Relaxed structures from a DFT study of the aqueous oxidation of the Ge-Ge bond of Ge(GeH3)3-GeH3 (a cluster model of germanium) by peracetic acid with HF; 3 further explicit waters, its parts already together, one-step oxidation

They can include metastable forms and fragments. Learned potentials proposed many of the starting structures.

The reactants' complex (2 C, 1 F, 5 Ge, 23 H and 6 O atoms, singlet), relaxed in B3LYP-D4 in a continuum of water:
37
pbc="F F F"
Ge 0.591 0.952 -1.303
Ge 1.981 -0.772 -0.277
Ge 2.536 -2.427 -1.983
Ge 1.128 -1.959 1.678
Ge 4.051 0.338 0.396
O -4.074 0.521 -0.203
O -3.494 -0.592 -0.886
C -2.412 -1.102 -0.256
C -1.905 -2.313 -0.975
O -1.939 -0.629 0.757
F -2.2 3.741 0.747
O -3.052 2.546 -1.517
O -1.694 1.807 2.04
O 0.955 1.875 2.581
H 1.432 1.622 -2.414
H -0.69 0.402 -1.96
H 0.194 2.044 -0.293
H 3.511 -3.489 -1.427
H 3.206 -1.758 -3.203
H 1.27 -3.16 -2.479
H 0.501 -1.021 2.729
H 2.329 -2.67 2.344
H 0.095 -3.039 1.305
H 3.763 1.5 1.374
H 5.008 -0.648 1.102
H 4.789 0.926 -0.828
H -0.717 1.799 2.233
H -0.83 -2.18 -1.161
H -2.031 -3.182 -0.312
H -2.438 -2.485 -1.918
H -3.699 1.303 -0.732
H -2.687 3.073 -0.77
H -2.274 2.212 -1.991
H -1.971 2.882 1.316
H -1.876 0.984 1.531
H 1.198 1.039 3.011
H 1.446 1.861 1.743

The products' complex (2 C, 1 F, 5 Ge, 23 H and 6 O atoms, singlet), relaxed in B3LYP-D4 in a continuum of water:
37
pbc="F F F"
Ge 2.876 -1.708 0.889
Ge 1.477 -0.11 2.091
Ge 2.766 1.789 2.947
Ge 0.061 -1.164 3.786
Ge -0.905 1.887 1.093
O 0.319 0.554 0.799
O -1.424 0.84 -2.899
C -2.583 0.811 -2.48
C -3.684 1.644 -3.071
O -2.966 0.059 -1.473
F 2.087 -1.237 -2.726
O 1.033 0.662 -1.768
O -1.244 -1.433 -0.309
O 0.114 -2.998 -2.116
H 3.783 -2.418 1.916
H 3.768 -0.99 -0.141
H 2.016 -2.764 0.172
H 3.091 2.76 1.793
H 4.089 1.269 3.546
H 2.002 2.558 4.043
H 0.945 -1.77 4.895
H -0.883 -0.123 4.421
H -0.79 -2.286 3.159
H -0.28 2.842 2.121
H -1.111 2.536 -0.28
H -2.176 1.212 1.628
H 1.631 -0.391 -2.273
H -4.545 1.006 -3.32
H -3.332 2.176 -3.962
H -4.022 2.371 -2.314
H 0.88 0.595 -0.784
H 0.122 0.693 -2.155
H 0.86 -2.431 -2.413
H -0.728 -1.984 -0.949
H -0.601 -0.81 0.105
H -0.432 -3.126 -2.906
H -2.213 -0.518 -1.067
